Computed values

1. cadmium diarsenide (#98): r²SCAN+D4 E_form -0.14 eV/atom; vs measured: formation enthalpy -4.2 kcal/mol (298 K)
2. Th₃OsRhSb₃ (#156): r2SCAN volume 27.6 Å³/atom
3. TcIr3PtBe3 (I4/mmm): r2SCAN magnetic moment 0.00 Bohr magnetons per atom
4. Li₃Bi₃Se₂S₄ (#12): HSE06 computed bandgap energy 1.36 eV
5. YSc2ZrN4 (R3m): r2SCAN volume 12.3 Å³/atom
6. PaGe (#225): r2SCAN E_form -0.52 eV/atom
7. In₂GaSbSe₃ (#156): HSE06 computed direct band gap 0.44 eV
8. Mg3IrAl5 (P-62m): r2SCAN magnetic moment 0.00 Bohr magnetons per atom